DFT results

HSE06 predicts that the (10-10) face of Na₃Ba₃As₂Bi [P-62m, No. 189] (14.2-Å-thick slab) has a calculated band gap of 0.7 eV.